DFT results

* B2 BaS, at 3 gigapascals: HSE lattice constant a 3.750 Å, density 5.332 g/cm³, mean distance to the nearest neighbour 3.248 Å, shortest distance from S to its first shell of neighbours 3.248 Å, longest distance from S to its first shell of neighbours 3.248 Å, change in volume -5.373 % [experiment: BaS (cubic, Fm-3m) at ambient pressure: density 4.3 g/cm³ (293 K)]
* MnFe4Co4Ni (space group P4mm), +3% uniaxial strain along [110], other dimensions held: GGA-PBEsol net magnetic moment 1.53 μB per atom
* LiYBr<sub>4</sub> (space group P2/m, No. 10), -1% [010] uniaxial strain: rev-vdW-DF2 calculated band gap 2.89 eV
* MnNi<sub>5</sub> (space group C2/m, No. 12): MACE-MPA-0 (machine-learned potential) lowest optical phonon at the zone centre (negative if imaginary) 121.0 cm⁻¹